1. CrSCl, 2D form, bilayer, 180° twist, Cl on top of Cr: LAK net magnetization 1.00 μB per atom